formula	case	theory	remark	product-state bond length of the newly formed V–O bond [Å]
amorphous SiO2 with 4.1×10¹⁴ OH/cm²	reaction O-H* + O-VO(OiPr)2* → (O)2VO(OiPr)* + iPrOH (later ligand exchange; following O-H* + VO(OiPr)3 → O-VO(OiPr)2* + iPrOH; the grafted V is bonded to one O of the surface), 1.45 nm² cell	r2SCAN+rVV10	one patch of a glass that a learned potential made	1.82